- clean Cu(111), ordered monolayer of the alcohol C4H10O (R-OH → RO* + ½ H2, R = butyl), packing density 5.21 molecules/nm², 2 per supercell: r²SCAN+rVV10 on rev-vdW-DF2 geometries (remark: this kind of calculation missed its lab check; such changes were mostly too negative) change in work function on coating -1.63 eV